DFT results

The band of the skeletal bend at CH bonded to two C and Ir (mixed with the skeletal bend at Ir bonded to four C and O; the 3rd highest in wavenumber of 4 such; one mode per cell) at the reacting site after the step O-H* + Ir(MeCp)(chd) → O-Ir(chd)* + MeCpH (chd = 1,3-cyclohexadiene) on α-cristobalite SiO2(101) with 4.9 single silanols per nm² (1.6 nm² cell) was studied in r2SCAN+rVV10 (remark: not checked against measurements; the product may have lower forms), where its infrared intensity (per cell, field normal to the surface) equals 0.1 km/mol.